formula  space group  functional  result
NiPd₅Au₄  P4/mmm  r²SCAN  ΔH_f -0.08 eV/atom
NaPmS2  R-3m  r²SCAN  hole effective mass in the ab plane 1.9 m₀; hole eff. mass (c direction) 0.96 m₀